WC predicts that Fe2O3 (R-3c) (-3% biaxial strain in the (0001) plane) has a magnetic moment per atom of 0.40 μ_B/atom. Experiment gives unstrained Fe2O3 (maghemite) a saturation moment per atom of 0.476 μB (powder).